First-principles data

Task: estimate the rev-vdW-DF2 result for Ge2Si5C5 (space group P3m1) (at 1 GPa) (remark: doubtful: this method may have relaxed the cell to another structure than the given one).
Answer: volume 12.7 Å^3/atom

Q: What does PET-OMat-S (machine-learned potential) give for NbVMoO8 (space group Cm) (+1% uniaxial strain along [001])?
A: The volume is 14.2 Å^3/atom.